First-principles data

## tetragonal VRu3Si2 (vanadium ruthenium silicide) in P4/mmm, (110) surface, 4.1 Å film
r2SCAN meta-GGA results
magnetic moment: 0.05 μB/atom

## tetragonal Ti5NiGa4 intermetallic in P4/mmm, (110) surface, 3.9 Å film
r2SCAN+rVV10 results
magnetic moment: 0.52 μB/atom

## Ti5VRh6 in Immm, (010) surface, 10.3 Å film
r2SCAN meta-GGA results
magnetic moment: 0.30 μB/atom

## tetragonal Fe5Co4Pd intermetallic in P4/m, (101) surface, 10.4 Å film
r2SCAN+rVV10 results
magnetic moment: 2.31 μB/atom

## CuPtF6 in R-3, (10-10) surface, 7.2 Å film
HSE06 hybrid DFT results
magnetic moment: 0.23 μB/atom

## tetragonal Nb5Cr4Fe intermetallic in P4/mmm, (110) surface, 4.3 Å film
HSE03 results
magnetic moment: 0.93 μB/atom

## hexagonal GdPdSb (gadolinium palladium antimonide) in P6_3mc, (10-10) surface, 11.8 Å film
HSE06 hybrid DFT results
magnetic moment: 2.34 μB/atom

## monoclinic MoInO4 (molybdenum indium oxide) in P2_1/c
DFT-LDA results
magnetic moment: 0.12 μB/atom

## tetragonal BaFeRhAs2 (barium iron rhodium arsenide) in I-4m2, (100) surface, 4.0 Å film
WC results
magnetic moment: 0.48 μB/atom

## triclinic ZrTiMoO6 (zirconium titanium molybdenum oxide) in P1
SCAN+rVV10 results
magnetic moment: 0.22 μB/atom

## monoclinic MoS2Se2V in Cm
rev-vdW-DF2 results
magnetic moment: 0.13 μB/atom

## Ti4Al3 intermetallic, (0001)-oriented film, about 11 Å thick, with In for the outermost Al
r2SCAN meta-GGA results
magnetic moment: 0.35 μB/atom